DFT results

PBEsol on HSE06 geometries predicts that Cr on Al's site in α-Al2O3 in R-3c (charge +2, spin 1/2, about C1 symmetry, nucleus: Cr with 6 O at 1.68 to 1.98 Å, part of the defect and with the most spin) has a Voronoi spin population of the atom of 1.005 electrons.

HISS predicts that near-interface O vacancy in HfSiO₄/Si(001) (5.6 Å into the amorphous HfSiO4 from interface 1, the upper (001) face of Si against HfSiO4, at a site bonded to 1 Hf + 1 Si, Fermi level at the VBM of Si, against O2 molecules) (remark: one site in one model; not converged with the cell's size; a lower structure may be missing; not checked against measurements) has a ΔH_f (q = +2) of 6.01 eV.

r2SCAN gives an O atom (bonded to 3 In and 1 Ga; 2.85 Å from the defect) at an O vacancy (charge 0; the missing O was bonded to 4 In; nearest metals In at 1.8 Å, In at 2.1 Å, In at 2.4 Å, In at 2.6 Å and In at 3.8 Å) in amorphous 3:1:1 indium-gallium-zinc oxide (remark: such values missed their lab check; a learned potential made the glass) a nuclear quadrupole coupling constant C_Q of ¹⁷O of -2.97 MHz and a η (EFG) of 0.77.

r²SCAN+rVV10 predicts that a parallel bilayer of GaSe-type AlS on PtS2 in AbC CaaC stacking (registry given bottom first, anions in caps, strained to a shared lattice constant a) (remark: not checked against measurements) has an energy relative to AbC AbbA stacking of 66.75 meV per unit cell, an interlayer spacing d (between the facing atomic planes) of 3.785 Å and an out-of-plane potential difference (top minus bottom, in vacuum) of 63.4 mV.

PBEsol predicts that the band of the O-H stretch of weakly hydrogen-bonded OH bonded to Si (one mode per cell) at the reacting site after the step O-Hf(OMe)3* + H2S → O-Hf(OMe)2(SH)* + MeOH (earlier: Hf(OMe)4 monomer binds at O-H and loses OMe as MeOH) on α-cristobalite SiO2(101) with 4.9 single silanols per nm² (1.6 nm² cell) (remark: such values missed their lab check in r2SCAN+rVV10; the product may have lower forms) has a vibrational frequency in the harmonic approximation of 3385 cm⁻¹.

DD-RSH-CAM predicts that a molybdenum-for-magnesium substitution in cubic ordered Mg₀.₇₅Cd₀.₂₅Te in P-43m (chemically ordered alloy) has an emission bandwidth at 300 K for electron capture by a center of charge +1 of 0.34 eV.

ωB97M-V//ωB97X-D3(BJ) predicts that the prereaction complex for gas-phase formation of Rh(OH)₃F₃ and HF from Rh(OH)₂F₄ and H₂O by protonolysis (quartet state) (remark: not checked against measurements) has a relative enthalpy ΔH at 298 K (isolated reactants taken as zero) of -59.4 kJ/mol.

r²SCAN + Landauer transport gives the Σ85 (11 7 0)[001] symmetric tilt grain boundary in bcc W (remark: this method missed its lab check; may not be converged) a specific resistance of 1.25 fΩ m², a mean electron reflectance of 51.0 % and an area-normalised Landauer conductance, G/A of 0.4086 ×10¹⁵ S/m².

r²SCAN with HSE06 band edges predicts that boron in an interstitial position in cubic ordered ZnSe₀.₂₅S₀.₇₅ in P-43m (chemically ordered alloy) (remark: a lower state may be missing; a further charge may be stable) has a highest stable charge state of 3 e and a lowest charge state that is stable of -1 e.

harmonic transition-state theory on optB88-vdW//rev-vdW-DF2 gives the reaction Ru(PhEt)(chd)* + O* → Ru(PhEt)* + cyclo[CH(O)CH2CH2CHCHCH]* on Ru(10-11) (PhEt: ethylbenzene, chd: 1,3-cyclohexadiene) (remark: the same calculation in rev-vdW-DF2 missed its lab check on barriers; an adsorbed state has a lower form, perhaps behind a barrier; a lower path, on which other bonds change too, may exist; the path's real top is probably higher; only an estimate, as no saddle converged) a log10 of the forward rate constant in site⁻¹ s⁻¹ at 200 °C and unit coverages of -33.5, a log10 of the forward rate constant in site⁻¹ s⁻¹ at 300 °C and unit coverages of -25.3 and a log10 of the forward rate constant in site⁻¹ s⁻¹ at 400 °C and unit coverages of -19.5.

r2SCAN gives an O atom (bonded to 2 In and 2 Zn; to 2 In and 1 Zn without the defect; 3.45 Å from the defect) at interstitial H (charge -1; as H on metal; nearest metals Ga at 1.6 Å, In at 2.1 Å, In at 2.9 Å, Zn at 3.4 Å and Ga at 3.7 Å) in amorphous 2:1:3 indium-gallium-zinc oxide (remark: such values missed their lab check; a learned potential made the glass; usually not the lowest form at this charge; includes a lasting rearrangement of the glass; the sign means little, as η is near 1) a nuclear quadrupole coupling constant C_Q of ¹⁷O of -2.71 MHz and a η (EFG) of 0.99.

r²SCAN+rVV10 predicts that a shorted ferroelectric capacitor with P4mm KNbO₃(001) meeting the terminal Rh plane of RhAl(001) at both interfaces (16 cation-plane slab terminated by NbO₂ at the bottom and KO at the top, RhAl electrodes (CsCl structure type) strained in-plane to the film, abrupt interfaces, single domain, P up (away from the bottom interface)) (remark: not checked against measurements; the electrode is strained by up to 5.6%) has an out-of-plane lattice strain in the center of the film relative to bulk under the same in-plane strain of -0.1 %.

HSE06 predicts that indium on the phosphorus site in zinc-blende InP (most stable configuration of each charge state) (remark: the spin is unsure) has a CTL (0/-1) referenced to the valence band edge, cell volume changed hydrostatically by -1.5% of 0.996 eV, a CTL (0/-1) referenced to the valence band edge, cell volume changed hydrostatically by +1.5% of 0.989 eV, a defect level (0/-1) above E_v with -2% biaxial strain in the (001) plane, in the energetically preferred orientation of 0.979 eV, a defect level (0/-1) above E_v with +2% biaxial strain in the (001) plane, in the energetically preferred orientation of 0.832 eV, an ε(0/-1) − E_VBM for the lowest-energy orientation under [110] uniaxial stress at -1% strain of 0.913 eV and an ε(0/-1) − E_VBM for the lowest-energy orientation under [110] uniaxial stress at +1% strain of 0.980 eV.

RPBE//r²SCAN+rVV10 gives the reaction Zr* + 2 B(CH3)3(g) → [2 B in Zr's place, with 2 CH3 adsorbed]* + Zr(CH3)4(g) at a top Zr atom (originally bonded to 6 O) on adsorbate-free m-ZrO₂(-111) (simulation cell with a 1.33 nm² cross-section parallel to the surface) (remark: not checked against measurements) an energy of reaction for the conversion of 4.45 eV.

RPBE//r²SCAN+rVV10 predicts that the reaction N-H* + N-InMe2* → (N)2InMe* + CH4 (later ligand exchange; following N-H* + InMe3 → N-InMe2* + CH4; the grafted In is bonded to one N and two NH2 of the surface) on β-Si₃N₄(0001) with respective NH₂ and NH surface densities of 6.0 and 6.0 nm⁻² (calculated in a cell of 1.50 square nanometers) (remark: r2SCAN+rVV10 missed its lab check on barriers) has an activation energy E_a of 1.23 eV and a reverse barrier from the adsorbed products of 2.07 eV.

DD-r²SCAN predicts that a pair made of an antimony substitutional and a bismuth substitutional in diamond cubic Si (spin-polarized, total moment 0 μB at charge state +2 and 1 μB at charge state +1) (remark: the pair isn't bound at some charges; such values missed their lab check) has an emission bandwidth at 0 K for electron capture by a center of charge +2 of 0.05 eV and a FWHM at 0 K of the luminescence from hole capture by a centre of charge +1 of 0.06 eV.